Calculated properties

We ran rev-vdW-DF2//r2SCAN+rVV10 on the reaction H2O(g) + H* → OH* + H2(g) (exchange with a surface group; the molecule's H atom bonds to the surface group's H atom, and the rest of the molecule stays on the surface) at a surface In atom on H-covered InN(0001) (H on three top atoms in four, 1.30 nm² cell) (remark: not checked against measurements) and found that its adsorption energy before reaction (negative if bound) is -0.96 eV, its reaction energy (from the separated reactants to the separated products) is -0.54 eV, its reaction energy (from the separated reactants to the adsorbed products, before desorption) is -0.59 eV and its desorption energy of the gaseous product is 0.05 eV.

We ran RPBE//r2SCAN+rVV10 on the reaction H2O(g) → O(surface) + H2(g) on initially bare cubic TaN(100), after adsorbing 5.2 O per nm² (0.77 nm² cell) (remark: not checked against measurements; a rebuilt layer, which a real surface needn't reach; the starting surface has a lower form) and found that its mean reaction energy (from zero up to this coverage) is -1.47 eV.

We ran LAK ΔSCF on r2SCAN geometries on an O atom (neighbours Zn at 1.97 Å (which has 4 O), In at 2.10 Å (6 O), In at 2.19 Å (4 O), In at 2.42 Å (7 O); 3.58 Å from the defect) at an O vacancy (charge 0; the missing O was bonded to 3 In and 1 Ga; nearest metals In at 1.9 Å, In at 2.1 Å, In at 2.3 Å, Ga at 2.9 Å and Zn at 3.3 Å) in amorphous In-Ga-Zn oxide (In:Ga:Zn = 3:1:2) (remark: not checked against measurements; a learned potential made the glass) and found that its core-level O 1s binding-energy shift (relative to its element's mean in the defect-free film) is -0.55 eV.

We ran hybrid DFT (HSE06) on a Si vacancy near the interface of SiO2 on 4H-SiC(1-100) (3.8 Å into the 4H-SiC from interface 2, at a site bonded to 4 C) (remark: one site in one model; the defect moves or rebonds away from this site; this method missed its lab check) and found that its transition level above valence band of 4H-SiC (+2/+1) is 1.21 eV, its transition level below conduction band of 4H-SiC (+2/+1) is 1.93 eV, its transition level above valence band of amorphous SiO2 (+2/+1) is 3.70 eV, its transition level below conduction band of amorphous SiO2 (+2/+1) is 3.77 eV, its transition level above valence band of 4H-SiC (+1/0) is 1.89 eV and its transition level below conduction band of 4H-SiC (+1/0) is 1.24 eV.

We ran r2SCAN+rVV10//rev-vdW-DF2 on the reaction Ru(CH3NC(CH3)NCH2)(Me-amd)(CO)2* → Ru(Me-amd)(CO)2* + CH3NC(CH3)NCH2* on Al/Ru-terminated RuAl(110) (Me-amd: N,N'-dimethylacetamidinate) (remark: this method puts whole depositions too far uphill; the slab's lower magnetic state isn't used) and found that its reaction energy (each species adsorbed separately) is -0.30 eV.

We ran PBEsol ΔSCF on HSE06 geometries on an O atom (bonded to 1 H at 0.98 Å, 1 Ga at 1.99 Å and 1 In at 2.20 Å; bonded to the added H; 5.3 Å into the amorphous InGaZn4O7 from the interface) at Al on Zn's site with added H (charge +2; 3.6 Å into the amorphous InGaZn4O7 from the interface) in a stack of bilayer of a-HfO2 on top of a-InGaZn4O7 (remark: atoms' shifts narrowly missed their lab check; one small model of the interface) and found that its core-level O 1s binding-energy shift (relative to the mean line inside the amorphous InGaZn4O7 without the defect) is 1.71 eV, its initial-state part of the O 1s shift (relative to the mean line inside the amorphous InGaZn4O7 without the defect) is 1.00 eV and its final-state (screening) part of the O 1s shift (relative to the mean line inside the amorphous InGaZn4O7 without the defect) is 0.71 eV.

When AlEt3 adsorbed on hydroxylated β-Ga2O3(010), with 5.8 terminal OH and 5.8 bridging OH per nm² (coverage 0.73 per nm², intact) is calculated with r2SCAN+rVV10, the shortest bond from adsorbate Al to surface O is 1.92 Å and the largest change in Al-C bond length on adsorption is 0.045 Å.

We ran r2SCAN molecular dynamics on the recoil ejection of MgF from the surface of MgO(100) after 5.7 per nm² O-to-2 F replacements on the bare surface (kick along the outward normal to the group MgF as a whole with ligands that it shared with its neighbours, which has 1 Mg-O, 3 Mg-F and 2 F-Mg bonds to the surface and whose Mg lies 0.16 Å below the highest atom, 1.41 nm² cell at 0 K, one trajectory after a recoil of 16.85 eV) and found that its force pulling the MgF back (at 50.87 fs) is 2.70 eV/Å, its force pulling the MgF back (at 61.46 fs) is 2.60 eV/Å, its force pulling the MgF back (at 73.65 fs) is 2.43 eV/Å, its force pulling the MgF back (at 89.45 fs) is 2.01 eV/Å, its force pulling the MgF back (at 108.72 fs) is 1.18 eV/Å and its force pulling the MgF back (at 131.62 fs) is 0.33 eV/Å.

We ran PBE0-D3(BJ)/SMD//B3LYP-D4 with 12 explicit outer waters on the aqueous equilibrium [NbO(H2PO4)(OH)2(H2O)2] + H3PO4 ⇌ [NbO(H2PO4)2(OH)(H2O)2] + H2O (ligand, in any protonation state: phosphate) (remark: not checked against measurements, and ωB97M-V/SMD's mean absolute error on binding constants is 2.5 log units) and found that its log10 of the equilibrium constant at 25 °C is 3.8.

We ran rev-vdW-DF2//r2SCAN+rVV10 on the etch reaction Fe(s) + 2 HCl(g) + 2 pyridine(g) → FeCl2(py)2(g) + H2(g) (py = pyridine) of Fe (bulk) (space group Im-3m) (remark: only r2SCAN+rVV10 has a lab check's verdict) and found that its overall reaction energy per atom removed is -1.42 eV.

When Ru(acac)3(ads) → Ru(CH3C(O)CHC(CH2)O)(acac)2(ads) + H(ads) on Si-precovered Ru(0001) (15.7 Si/nm²) (1.59 nm² cell, acac: acetylacetonate) is calculated with RPBE//rev-vdW-DF2 (remark: the search may have missed a lower arrangement of the layer), the reverse activation barrier from the separately adsorbed products is 1.25 eV and the energy of the transition state relative to the gas-phase reactant is 1.55 eV.

When the vapor-phase ligand-exchange reaction of Nb(N(CH3)2)5 with SiH2Cl2 to Nb(N(CH3)2)4Cl + SiH2ClN(CH3)2 is calculated with ωB97X-D3(BJ), the activation entropy at 298 K and 1 bar (from separated reactants, singlet path) is -224.1 J/(mol K) and the zero-point contribution to the activation enthalpy (from separated reactants, singlet path) is 17.3 kJ/mol.

When interstitial H in amorphous In-Ti oxide (In:Ti = 5:1) (mean over sites, Fermi level at the conduction band minimum, against ½H2) is calculated with DFT (r2SCAN) (remark: a learned potential made the glass; not checked against measurements; single trapped electrons weren't searched, and may be lower in hybrids), the formation energy (charge +1) is -0.82 eV and the formation energy (charge -1, counting only the hydride at -1) is 1.24 eV.

We ran RPBE on r2SCAN+rVV10 geometries on one Ta atom on suspended single-layer 1H-MoSe2 with a vacancy cluster of one Mo plus three nearest-neighbour Se atoms, cut from the top face (remark: the same calculation in r2SCAN+rVV10 missed its lab check) and found that its binding energy (at its deepest site, against the free atom, positive if bound) is 8.63 eV, its energy relative to the free atom (at the transition state for passing through) is -7.23 eV, its energy relative to an adatom on the pristine sheet (at its deepest site) is -6.93 eV and its energy relative to an adatom on the pristine sheet (at the transition state for passing through) is -5.53 eV.

We ran transition-state theory on rev-vdW-DF2 on a single Os adatom on a clean TiN(111) slab terminated by Ti (remark: the same calculation in r2SCAN+rVV10 missed its lab check on barriers; the program warned about an electronic state) and found that its rate per path of hopping in the easiest direction (25 °C) is 6.2e+06 s⁻¹, its rate per path of hopping in the easiest direction (100 °C) is 7.7e+07 s⁻¹, its rate per path of hopping in the easiest direction (250 °C) is 1.4e+09 s⁻¹ and its rate per path of hopping in the easiest direction (400 °C) is 6.7e+09 s⁻¹.

When Si-Si bond oxidation by H2O2 with F⁻ ions in aqueous solution, SiH2F-SiH3 cluster model of silicon (3 further explicit waters, etchant at 1 mol/L, its parts already together, multistep oxidation) is calculated with PBE0-D3(BJ)/SMD//B3LYP-D4 (remark: this method missed its lab check), the Gibbs energy of the reactant complex relative to the separated reactants (25 °C) is 14.3 kJ/mol, the Gibbs energy of the intermediate relative to the separated reactants (adduct, 25 °C) is 14.0 kJ/mol, the Gibbs energy of the second transition state relative to the separated reactants (Si-O forms, Si-Si breaks, O-O breaks and 2 H transfers, 25 °C) is 40.1 kJ/mol and the Gibbs energy of the product complex relative to the separated reactants (25 °C) is -517.2 kJ/mol.